compound & space group & system & theory & volume per atom [Å³/atom] \\
\hline
GeSSe & No. 156 & -1.5% uniaxial strain along [0001] & PET-OMat-S+D3(BJ) (machine-learned potential) & 21.1 \\